{"compound": "Au2 Ni1 Sc3", "space_group": "#164", "system": "platinum-for-gold substitution (site 3 of 3), 8.33% Pt-doped", "method": "HISS", "D(E) averaged from about 0.4 eV below to about 0.4 eV above EF [states/eV per atom]": 0.488}
{"compound": "Ag7 Pt1", "space_group": "#225", "system": "neutral nitrogen at an interstitial site, calculated in a cell of 32 atoms", "method": "HSE06", "D(E) averaged from about 0.4 eV below to about 0.4 eV above EF [states/eV per atom]": 0.226}
{"compound": "Cd7 S2 Se6 Sn1", "space_group": "#8", "system": "neutral selenium vacancy (site 6 of 6), calculated in a cell of 32 atoms", "method": "PBEsol", "remark": "doubtful: it relaxed to a cell whose proportions differ from the given one's by over 8%", "D(E) averaged from about 0.4 eV below to about 0.4 eV above EF [states/eV per atom]": 0.141}
{"compound": "Ge4 Ir1 Pt3 Sc2", "space_group": "#21", "system": "tin-for-germanium substitution (site 1 of 3), 1-in-12 replacement", "method": "r2SCAN", "D(E) averaged from about 0.4 eV below to about 0.4 eV above EF [states/eV per atom]": 0.413}